First-principles data

With r²SCAN, we obtain for tetragonal BiGaIn14 (space group P4/mmm) an indium 5s occupation number per atom of 1.3, a normalized first moment of the occupied In 5s projected density of states about EF of -4.47 eV, an indium 5p occupation number per atom of 1.7, a normalized first moment of the occupied In 5p projected density of states about EF of -3.66 eV, a gallium 4s occupation number per atom of 1.4 and a normalized first moment of the occupied Ga 4s projected density of states about EF of -4.94 eV.
Calculations on monoclinic BiSrO2F (space group P2_1/m) with r2SCAN shifted to the HSE06 gap yield a refractive index at 589 nm for light polarized at 53° to a of 1.87, a refractive index at 589 nm at 25° to the c axis of 1.98 and a nb(589 nm) of 1.99.